Compound & Theory & Remark & Result \\
\hline
amorphous Ge38Sb15Te47 & r2SCAN with HSE06's shift & a learned potential made the glass; this method failed a lab check: Tauc gap, between like materials & calculated Tauc gap 0.411 eV \\
amorphous Si15Sb9Te76 & r2SCAN with HSE06's shift & a learned potential made the glass; this method failed a lab check: Tauc gap, between like materials & calculated Tauc gap 0.813 eV \\
non-crystalline Si24.9Zr7.1Al1.7O66.4 & r2SCAN with HSE06's shift & a learned potential made the glass & calculated Tauc gap 5.956 eV; refractive index at 633 nm 1.620 \\
non-crystalline antimony-tellurium-selenium (37 at.% Sb, 54 at.% Te and 9 at.% Se) & r2SCAN with HSE06's shift & a learned potential made the glass; this method failed a lab check: Tauc gap, between like materials & calculated Tauc gap 0.693 eV \\
non-crystalline Al28.6Te9.5O61.9 & r2SCAN with HSE06's shift & a learned potential made the glass & calculated Tauc gap 4.185 eV; refractive index at 633 nm 1.837 \\
amorphous Si76Al24 oxynitride with 43% N & r2SCAN with HSE06's shift & a learned potential made the glass & calculated Tauc gap 5.499 eV; refractive index at 633 nm 1.774 \\
non-crystalline Si30Sr13.5O22.6N33.9 & r2SCAN with HSE06's shift & a learned potential made the glass & calculated Tauc gap 4.584 eV; refractive index at 633 nm 1.872 \\
non-crystalline Si31.2Al3.9O58.4N6.5 & r2SCAN with HSE06's shift & a learned potential made the glass & calculated Tauc gap 6.179 eV; refractive index at 633 nm 1.555 \\
non-crystalline La23.1Al12.2Hf3.9O60.8 & r2SCAN with HSE06's shift & a learned potential made the glass & calculated Tauc gap 5.436 eV; refractive index at 633 nm 1.953 \\
amorphous Si50Al33Ca17 oxide & r2SCAN with HSE06's shift & a learned potential made the glass & calculated Tauc gap 6.506 eV; refractive index at 633 nm 1.583 \\
non-crystalline Ti18.2Bi13.9Si3.6O64.3 & r2SCAN with HSE06's shift & a learned potential made the glass & calculated Tauc gap 3.825 eV; refractive index at 633 nm 2.316 \\
non-crystalline germanium-selenium-sulfur (5 at.% Ge, 24 at.% Se and 71 at.% S) & r2SCAN with HSE06's shift & a learned potential made the glass; this method failed a lab check: Tauc gap, between like materials & calculated Tauc gap 2.206 eV \\
amorphous Ge29Sb27S28Se16 & r2SCAN with HSE06's shift & a learned potential made the glass; this method failed a lab check: Tauc gap, between like materials & calculated Tauc gap 0.565 eV \\
amorphous Ge12Sb11Ga5Te72 & r2SCAN with HSE06's shift & a learned potential made the glass; this method failed a lab check: Tauc gap, between like materials & calculated Tauc gap 0.589 eV \\
non-crystalline HZO (Hf:Zr = 60:40) & r2SCAN with HSE06's shift & a learned potential made the glass & calculated Tauc gap 5.197 eV; refractive index at 633 nm 2.145 \\
non-crystalline Al35.4Mg5.8O58.8 & r2SCAN with HSE06's shift & a learned potential made the glass & calculated Tauc gap 5.345 eV; refractive index at 633 nm 1.672 \\
non-crystalline Si18.7B10.1Ge4.3Sr2.9O64 & r2SCAN with HSE06's shift & a learned potential made the glass & calculated Tauc gap 6.429 eV; refractive index at 633 nm 1.515 \\
non-crystalline Al33.3Si6.8B2.6O37.3N20.1 & r2SCAN with HSE06's shift & a learned potential made the glass & calculated Tauc gap 4.910 eV; refractive index at 633 nm 1.802 \\
amorphous Ta91Y9 oxide & r2SCAN with HSE06's shift & a learned potential made the glass & calculated Tauc gap 4.634 eV; refractive index at 633 nm 2.088 \\
non-crystalline arsenic-tellurium-selenium (23 at.% As, 11 at.% Te and 66 at.% Se) & r2SCAN with HSE06's shift & a learned potential made the glass; this method failed a lab check: Tauc gap, between like materials & calculated Tauc gap 1.332 eV \\
non-crystalline Si17.4B12.8Ti5.3O64.5 & r2SCAN with HSE06's shift & a learned potential made the glass & calculated Tauc gap 4.825 eV; refractive index at 633 nm 1.560 \\
amorphous Sn80In20 oxide & r2SCAN with HSE06's shift & a learned potential made the glass & calculated Tauc gap 2.131 eV; refractive index at 633 nm 2.091 \\
amorphous Zr57Hf16Y16Ti11 oxide & r2SCAN with HSE06's shift & a learned potential made the glass & calculated Tauc gap 4.627 eV; refractive index at 633 nm 2.186 \\
amorphous Hf84Si16 oxide & r2SCAN with HSE06's shift & a learned potential made the glass & calculated Tauc gap 5.683 eV; refractive index at 633 nm 1.976 \\
non-crystalline Al34.4Y5.6O60 & r2SCAN with HSE06's shift & a learned potential made the glass & calculated Tauc gap 5.773 eV; refractive index at 633 nm 1.714 \\
amorphous Bi36Si26Te38 oxide & r2SCAN with HSE06's shift & a learned potential made the glass & calculated Tauc gap 3.842 eV; refractive index at 633 nm 2.069 \\
non-crystalline Zr19.8Si14Y5.1O33N28.1 & r2SCAN with HSE06's shift & a learned potential made the glass & calculated Tauc gap 3.582 eV; refractive index at 633 nm 2.282 \\
non-crystalline Si23B12.4O64.6 & r2SCAN with HSE06's shift & a learned potential made the glass & calculated Tauc gap 8.218 eV; refractive index at 633 nm 1.453 \\
amorphous Hf60La26Ti14 oxide & r2SCAN with HSE06's shift & a learned potential made the glass & calculated Tauc gap 4.451 eV; refractive index at 633 nm 2.118 \\
non-crystalline gallium-germanium-antimony-tellurium (28 at.% Ga, 14 at.% Ge, 15 at.% Sb and 43 at.% Te) & r2SCAN with HSE06's shift & a learned potential made the glass; this method failed a lab check: Tauc gap, between like materials & calculated Tauc gap 0.641 eV \\
non-crystalline Hf18.2Y9.4Si7.3O65.1 & r2SCAN with HSE06's shift & a learned potential made the glass & calculated Tauc gap 5.642 eV; refractive index at 633 nm 1.955 \\
non-crystalline Al26.7Hf6.8Mg6.4O60.1 & r2SCAN with HSE06's shift & a learned potential made the glass & calculated Tauc gap 5.815 eV; refractive index at 633 nm 1.778 \\